Calculated properties

According to mBEEF, O6 Sn1 Sr2 Ti1 (Fm3̄m) has a mean atomic volume of 12.8 Å3/atom.
At the PBEsol+SOC level, M'-type gadolinium tantalate shows a max. atomic spin moment m_s of 6.742 μB and a largest absolute orbital contribution to an atom's magnetic moment of 0.015 μB.
At the optB88-vdW level, a neutral missing Se atom (V(Se)) (site 4 of 4) in Pt1 S2 Se4 Sn2 (P3m1) (36-atom cell, from the pure elements) (remark: doubtful: it includes the strain energy of another functional's geometry) shows a formation energy E_f of 1.08 eV.
At the PET-OMat-S (machine-learned potential) level, Al1 Cu2 In2 Ni2 (Amm2) shows a formation energy from the elements of -0.09 eV atom⁻¹.
At the PBEsol level, As1 Ge2 Sb3 Zn2 (C2) shows a polycrystalline shear wave velocity of 2.297 km/s and a Debye temperature Θ_D from the average sound velocity of 255.1 K.
According to PBEsol, the (11-20) surface of TiMo3Ga2C2 (P3m1) (4.5 Å film) has a work function φ of 3.91 eV.
At the HSE06 level, a neutral missing Zr atom (V(Zr)) (site 2 of 5) in Al3 Hf1 Zr12 (P4/mmm) (32-atom cell, from the pure elements) (remark: doubtful: it includes the strain energy of another functional's geometry) shows a formation energy E_f of 1.93 eV.
According to PET-MAD-S 1.6 (machine-learned potential), Hf1 Nb1 Pd1 Ti1 (P4mm) (remark: without LO-TO splitting) has a highest-frequency Γ mode without LO–TO splitting of 248 cm^-1.
At the PBEsol level, a (112̄0)-oriented surface of WB₂ (tungsten diboride) (R3̄m) (7.5 Å film) shows an electronic density of states near the Fermi level (within about 0.2 eV) of 0.446 states/eV per atom.
At the vdW-DF-C09 level, Al3 Cu1 Ni1 (P3m1) shows an electronic density of states near the Fermi level (within about 0.4 eV) of 0.201 states/eV per atom.
According to HSEsol, a (100)-oriented surface of Au2 Ba2 Sn1 (Immm) (4.8 Å film) has a VBM depth below vacuum of 2.70 eV.
At the HSE06 level, a (111)-oriented surface of N1 Sc6 Sn2 (Fm3̄m) (20.5 Å film) shows a work function φ of 3.84 eV.
According to HSE06, Al at the Zn position (Al(Zn)) (site 1 of 4) in Ag1 Ir2 Zn9 (P4/mmm) (1 in 36) has an electronic density of states near the Fermi level (within about 0.4 eV) of 0.228 states/eV per atom.
At the PBEsol level, the (110) surface of Fe2PtPdNi2 (P4/mmm) (3.7 Å film) (remark: doubtful) shows a degree of spin polarisation around E_F of -66.63 %.
At the HSE06 level, a (100)-oriented surface of Ag1 O2 Rb1 (C2/c) (6.5 Å film) shows a VBM depth below vacuum of 4.07 eV.
According to r²SCAN, a (110)-oriented surface of Mn1 Rh3 Zr4 (P4/mmm) (6.8 Å film) has a net magnetic moment μ of 0.31 Bohr magnetons per atom.